Computed values

Task: estimate the DFT-r2SCAN result for antifluorite Li$_{2}$Te.
Answer: electronic permittivity by r2SCAN 4.56

Task: estimate the r²SCAN with independent particles and HSE06's gap, at 589 nm result for Ge2 Hg1 O7 Si2 (P$\bar{1}$) (gap: HSE06, wavelength: 589, thickness: 500).
Answer: refractive index at 589 nm, if that lies below the direct gap 1.80 and birefringence at 589 nm, if that lies below the direct gap 0.336

Task: estimate the r²SCAN+rVV10 result for P2 Pb2 Se6 (R$\bar{3}$) (temperature: 300).
Answer: lattice thermal conductivity along c at 300 K by the Boltzmann equation in r2SCAN 0.45 W/(m K)

Q: What does Boltzmann equation in r²SCAN give for Al1 In1 O3 (P6$_{3}$/mmc)?
A: The share of the lattice thermal conductivity that is tunnelling between modes at 300 K by the Boltzmann equation in r2SCAN is 0.96 %, the ratio of the best direction's lattice thermal conductivity to the worst's at 300 K by the Boltzmann equation in r2SCAN is 1.15, the lattice thermal conductivity in its worst direction at 300 K by the Boltzmann equation in r2SCAN is 26.21 W/(m K), the mean width of the phonons, as a share of their frequency, at 300 K by the Boltzmann equation in r2SCAN is 1.04 % and the mean lattice thermal conductivity in r2SCAN at 300 K is 28.8 W/(m K).

Task: estimate the r²SCAN+U result for Ni6VO8 (Fm-3m).
Answer: formation energy -1.4 eV/atom

Task: estimate the DFT-PBEsol result for Bi1 In2 K2 Sb1 (P4/nmm).
Answer: shear modulus 5 GPa and Young's modulus 15 GPa

Task: estimate the DFT-r2SCAN result for Se1 Ta2 (C2/m).
Answer: formation energy -0.5 eV/atom

Q: What does DFT-r2SCAN give for Ni4 P6 S1 Si1 (R3)?
A: The net magnetic moment is 0.0 μB/atom.

Task: estimate the full matrix elements in PBEsol, on HSE06's bands result for ordered W$_{0.5}$Mo$_{0.5}$S$_{2}$ (P$\bar{6}$m2) (carriers: holes).
Answer: hole mobility from full matrix elements 490 cm²/(V s)

Task: estimate the r²SCAN+rVV10 result for Cs2 P2 Pd1 (Cmcm).
Answer: volume 31 Å³/atom

Task: estimate the r²SCAN+rVV10 result for Pb1 Se4 Sn3 (Pm) (temperature: 300).
Answer: lattice thermal conductivity along c at 300 K by the Boltzmann equation in r2SCAN 1.08 W/(m K)

Q: What does r²SCAN+rVV10 give for Ba2 O6 Pb1 Sb1 (R$\bar{3}$)?
A: The spin polarisation of the current, negative for the minority spin is 0.00 %, the root-mean-square Fermi velocity is 6.54 10⁵ m/s, the lowest plasma frequency of any direction is 2.86 eV, the resistivity times mean free path is 39.9 10⁻¹⁶ Ω m², the resistivity times mean free path, along the best axis is 39.7 10⁻¹⁶ Ω m² and the resistivity times mean free path, along the worst axis is 40.0 10⁻¹⁶ Ω m².

Task: estimate the DFT-r2SCAN result for AlGaTc2Ge2(110) (No. 99).
Answer: work function 4.2 eV

Q: What does DFT-r2SCAN give for the (11$\bar{2}$) B1 Be1 Ta1 surface (C2/m)?
A: The surface energy is 3.7 J/m2.

Task: estimate the DFT-r2SCAN result for O8 Sn1 Te3 (Ia$\bar{3}$).
Answer: shear modulus 38 GPa and Young's modulus 83 GPa

Q: What does r²SCAN's bands fitted to HSE06's (with spin-orbit coupling) give for Cd2 Hg1 Te3 (Cmc2$_{1}$) (temperature: 600, bands: hse06, carriers: holes, doping: 19)?
A: The band gap of the bands used, in HSE06 with spin-orbit coupling is 0.76 eV.

Q: What does perturbation theory (r²SCAN) give for Cu2 Si1 Te3 (Cmc2$_{1}$) (temperature: 600, bands: hse06, carriers: holes, doping: 19)?
A: The electronic permittivity, as AMSET was given it is 12.5.

Task: estimate the DFT-r2SCAN result for Mg6 N3 P1 (Ia$\bar{3}$).
Answer: formation energy -0.8 eV/atom

Task: estimate the HSE06, on the structure from r²SCAN, of the electrons alone, at long wavelengths result for Li5 O10 Ta3 (P$\bar{1}$).
Answer: birefringence in HSE06 0.258 and refractive index in HSE06 1.874

Task: estimate the r²SCAN+rVV10 result for the (010) As5 Ga1 surface (Pna2$_{1}$).
Answer: ionization energy 5.0 eV

Task: estimate the HSE06 with independent particles, at long wavelengths result for 2H-LiNbS$_{2}$ (P6$_{3}$/mmc) (wavelength: 248).
Answer: long-wave refractive index by independent particles on HSE06's bands 3.25 and long-wave birefringence by independent particles on HSE06's bands 0.757

Q: What does r²SCAN with the gap of HSE06, with independent particles give for Ge4 Mo1 N14 Th4 Ti1 (P1)?
A: The film's extinction coefficient k at 532 nm is 0.00 and the film's refractive index n at 532 nm is 2.62.

Task: estimate the r²SCAN+rVV10 result for B2 Ru3 Y1 (P6/mmm).
Answer: bulk modulus 241 GPa

Q: What does DFT-r2SCAN give for Ga1 O1 (P4$_{2}$/m)?
A: The bulk modulus is 88 GPa.

Q: What does DFT-r2SCAN give for the (11$\bar{2}$0) Nb3 O6 Y1 surface (P6$_{3}$22)?
A: The surface energy is 1.8 J/m2.

Task: estimate the Boltzmann equation in r²SCAN result for O4 Sn1 Zr1 (Cmmm) (temperature: 300).
Answer: mean lattice thermal conductivity in r2SCAN at 300 K 29.6 W/(m K), lattice thermal conductivity in its worst direction at 300 K by the Boltzmann equation in r2SCAN 23.77 W/(m K), ratio of the best direction's lattice thermal conductivity to the worst's at 300 K by the Boltzmann equation in r2SCAN 1.67, mean width of the phonons, as a share of their frequency, at 300 K by the Boltzmann equation in r2SCAN 1.28 % and share of the lattice thermal conductivity that is tunnelling between modes at 300 K by the Boltzmann equation in r2SCAN 1.18 %

Task: estimate the r²SCAN+U result for Ba8Sr2Mg2Ga2OsTa2W3O30 (Immm).
Answer: bulk modulus 157 GPa

Q: What does rev-vdW-DF2 give for Ag3 O5 Rb11 (R3m)?
A: The density is 4.38 g/cm³ and the states at Fermi level is 0.22 per eV per atom.

Q: What does DFT-PBEsol give for Ga1 Mg3 N1 (Pm$\bar{3}$m)?
A: The resistivity at 300 K of a square wire 8 nm wide is 31.5 μΩ cm.

Q: What does anisotropic Eliashberg theory in r²SCAN give for N3 Y4 (I$\bar{4}$3m) (spin-orbit: if heavy)?
A: The superconducting temperature by anisotropic Eliashberg theory in r2SCAN, with any correction for spin-orbit coupling is 0.0 K.

Q: What does Boltzmann equation in PET-MAD, on a structure that the potential relaxed and DFT didn't give for zinc-blende AlN (temperature: 300, grain: 20)?
A: The mean lattice thermal conductivity at 300 K by the Boltzmann equation in a learned potential is 289.42 W/(m K), the lattice thermal conductivity in its best direction at 300 K by the Boltzmann equation in a learned potential is 289.42 W/(m K), the lattice thermal conductivity in its worst direction at 300 K by the Boltzmann equation in a learned potential is 289.42 W/(m K), the ratio of the best direction's lattice thermal conductivity to the worst's at 300 K by the Boltzmann equation in a learned potential is 1.00, the mean lattice thermal conductivity with one isotope of each element at 300 K by the Boltzmann equation in a learned potential is 289.73 W/(m K) and the mean width of the phonons, as a share of their frequency, at 300 K by the Boltzmann equation in a learned potential is 0.18 %.
In the lab, AlN (P63mc) shows a thermal conductivity of 170 W/(m K) (packaging material).

Task: estimate the r²SCAN+rVV10 result for As2 Ga2 Mg1 S2 Te2 (R$\bar{3}$m).
Answer: shear modulus 20 GPa and Young's modulus 51 GPa